Simulation summary

crystal & method & C-H distance in the transition state (breaking bond) [Å] & magnitude of the transition state's imaginary frequency (rigid slab) [cm-1] & net Bader charge on the adsorbate in the transition state [e] & zero-point correction to the forward barrier [eV] \\
\hline
CH$_3$CH$_2$CH(a) → CH$_3$CH$_2$C(a) + H(a) on the Ir(100) facet & rev-vdW-DF2 & 1.36 & 176 & -0.21 & -0.14 \\